- the reaction RhH(PF3)4* → Rh(PF3)4* + H* on Si-terminated MnP-type RhSi(011) (axes b < a < c): harmonic transition-state theory on r²SCAN+rVV10//rev-vdW-DF2 (remark: the same calculation in rev-vdW-DF2 missed its lab check on barriers) base-10 logarithm of the forward reaction rate constant in s⁻¹ at 200 °C 10.5, base-10 logarithm of the forward reaction rate constant in s⁻¹ at 300 °C 10.8, base-10 logarithm of the forward reaction rate constant in s⁻¹ at 400 °C 11.1, log10 of the reverse rate coefficient in s⁻¹ per surface site at 300 °C, for unit coverages of the reacting species 2.6, log10 of the reactive sticking coefficient at 300 °C -0.3
- 4H-SiC [P63mc], Ge on Si's site next to a vacancy of C, 4H polytype, charge -1, spin 1/2, on the hexagonal site of C and the hexagonal site of Si, about C1 symmetry, nucleus: C with 4 Si at 1.87 to 1.89 Å, 4.81 Å from the atom with the most spin: PBEsol on HSE06 geometries carbon-13 contact hyperfine coupling 20.1 MHz, b(¹³C) (where A∥ = a + 2b) 3.33 MHz, Voronoi spin population of the atom 0.035 electrons
- amorphous InGaZnO4 with a low mass density of 4.75 g cm⁻³, Zn atom (bonded to 4 O; to 3 O without the defect; 3.01 Å from the defect) at interstitial H (charge +1; as a hydroxyl; nearest metals In at 2.6 Å, In at 2.7 Å, Zn at 3.0 Å, Zn at 3.6 Å and Zn at 3.8 Å): LAK on r²SCAN geometries (remark: such values missed their lab check; a learned potential made the glass) C_Q(⁶⁷Zn) -44.7 MHz
- a-Si2N2O (NH2: 1.7 nm⁻², OH: 3.4 nm⁻², NH: 3.4 nm⁻²), reaction N-H* + PH2(tBu) → N-PH(tBu)* + H2 (PH2(tBu) = (tert-butyl)phosphine), cell footprint 1.18 nm²: optB88-vdW//r²SCAN+rVV10 (remark: not checked against measurements; its edge-sharing tetrahedra may be unusually reactive; one patch of a glass that a learned potential made; the gaseous product is hardly bound there; the slab has a lower form) energy change of reaction from isolated reactants to adsorbed products -0.09 eV
- Pd diffusion along the Σ5 (310)[001] symmetric tilt grain boundary in fcc Au: r²SCAN (remark: this method missed its lab check; may depend on the cell's width) energy change on segregation from the lowest-energy site in bulk Au (negative if energetically favourable) 0.04 eV
- elementary step BHF* + * → BF* + H* on W(110): rev-vdW-DF2 length of the breaking B-H bond in the transition state 1.57 Å, modulus of the imaginary harmonic frequency of the transition structure on a rigid slab 201 1/cm, net Bader charge on the adsorbate in the activated complex -0.72 e, ΔZPE‡ (forward) -0.07 eV
- clean Ru(0001), reaction acetone → C3H5O* + H* (by C-H scission), cell footprint 1.01 nm²: r²SCAN+rVV10 (remark: this method missed its lab check on barriers) activation barrier relative to the adsorbed state 0.31 eV, apparent barrier (transition state vs. separated reactants) -0.98 eV
- adsorbate-free NiO(100), etch step CHF3(g) → CHF2 (near the surface, with no covalent bond to it) + F (on 1 Ni) (CHF3 breaking its C-F bond), simulation cell with a 1.38 nm² cross-section parallel to the surface: r²SCAN+rVV10 (remark: its electronic state is in doubt; no Hubbard U) Bader charge of the reacting Ni at the TS 1.35 e, Bader charge of the reacting O at the TS -1.23 e, Bader charge of the reacting C at the TS 1.37 e, Bader charge of the reacting F at the TS -0.73 e
- sapphire (aluminum oxide), carbon substitutional on aluminum, defect charge +1, C in a relaxed off-site position, scattering by free carriers excluded, 1e20 defects per cm³, at 300 K within the RTA: PBEsol (partly with r²SCAN force constants) + T-matrix and Boltzmann transport (remark: the same calculation in r2SCAN missed its lab check on dopants that give free carriers; the defect's scattering is probably a little low) frequency below which phonons carry 50% of the heat 3.8 THz, phonon mean free path ℓ at which the normalised accumulated κ is 50% 62 nm
- aqueous reaction SiF(NH2)2(N(SiH3)2) + H3PO4 → SiF(NH2)2(OP(O)(OH)2) + SiH3(NHSiH3), 1 M undissociated species in pure water, implicit solvent only: PBE0-D3(BJ)/SMD//B3LYP-D4 (remark: checked against only a few measurements) reaction Gibbs energy ΔrG at 25 °C -42.3 kJ/mol
- the reaction cyclo[C(CHCH3)CHCHCHCH]* → cyclo[C(CCH3)CHCHCHCH]* + H* on Al/Ni-terminated NiAl(110): rev-vdW-DF2 length of the breaking C-H bond in the transition state 1.78 Å, modulus of the imaginary harmonic frequency of the transition structure on a rigid slab 735 1/cm, net Bader charge on the adsorbate in the activated complex -1.50 e, ΔZPE‡ (forward) -0.14 eV
- aqueous cleavage of the Si-O bond of C6H18O3Si3 (SMILES C[Si]1(C)O[Si](C)(C)[O:2][Si:1](C)(C)O1, between its mapped atoms) by OH⁻, 3 added explicit waters, c(etchant) = 1 mol/L, along the associative path: ωB97M-V/C-PCM//B3LYP-D4 (remark: this method missed its lab check) free energy of the pre-reaction complex with respect to the isolated reactants at 25 °C 50.7 kJ/mol, G_rel of the 1st TS (forming Si–O bond, 25 °C, zero at separated reactants) 67.6 kJ/mol, ΔG(INT) vs. separated reactants (adduct, 25 °C) 57.2 kJ/mol, G_rel(TS2) at 25 °C (Si–O bond rupture, isolated reactants = 0) 71.4 kJ/mol, ΔG of the product complex vs. separated reactants (25 °C) 0.9 kJ/mol
- C54 titanium disilicide [Fddd], lattice parameters ordered a < b < c: HSE (remark: not checked against measurements) Sharvin conductance per unit area through the (001) plane 0.522 ×10¹⁵ S/m², Sharvin conductance per unit area through the (100) plane 0.645 ×10¹⁵ S/m², Sharvin conductance per unit area through the (010) plane 0.580 ×10¹⁵ S/m², Sharvin conductance per unit area through the (110) plane 0.633 ×10¹⁵ S/m², Sharvin conductance per unit area through the (101) plane 0.620 ×10¹⁵ S/m², Sharvin conductance per unit area through the (011) plane 0.599 ×10¹⁵ S/m²
- monoclinic HfO2 [P21/c], axes a < b < c: PBEsol (partly with r²SCAN force constants) + Boltzmann transport (3- and 4-phonon and isotope scattering) (remark: not checked against measurements; the host's anharmonic force constants fit less well than usual) lattice thermal conductivity along the a axis at 300 K 13.1 W m⁻¹ K⁻¹, κL along b at 300 K 15.1 W m⁻¹ K⁻¹, lattice thermal conductivity perpendicular to the ab plane at 300 K 11.3 W m⁻¹ K⁻¹ [lab value: thermal conductivity = 1.14 W/(m K) (monoclinic)]
- diamond cubic silicon [Fd-3m], complex of a substitutional carbon dopant and a substitutional nitrogen dopant, charge 0, spin 1/2, about C3v symmetry, nucleus: Si with 1 C at 1.90 Å and 3 Si at 2.38 to 2.41 Å, 1.9 Å from the atom with the most spin, mean of 3 alike: HSE (remark: sensitive to the k-mesh; rough, as it's sensitive to the k-mesh; the isotropic part lacks core polarization) ²⁹Si A-tensor principal component of least magnitude 33.6 MHz, ²⁹Si principal hyperfine coupling constant (intermediate in magnitude) 34.4 MHz, largest-magnitude principal value of the ²⁹Si hyperfine tensor 36.4 MHz
- ligand-exchange equilibrium [Ru(H2O)6]³⁺ + H2P2O7²⁻ ⇄ [Ru(H2P2O7)(H2O)5]⁺ + H2O in aqueous medium, ligand, in any protonation state: pyrophosphate: ωB97M-V/SMD//B3LYP-D4 with 12 explicit outer waters (remark: this method missed its lab check; the method's mean absolute error on like measurements is 1.8 log units) decadic logarithm of the complexation constant at 25 °C 5.0, standard free energy of reaction (ΔG°_r, 25 °C) -28.3 kJ/mol